Computed values

optB88-vdW//rev-vdW-DF2 gives dissociation of adsorbed CH₃O into HCHO* and H* on Si-terminated CoSi₂(111) (remark: not checked against measurements) a reaction energy (each species adsorbed separately) of 0.52 eV.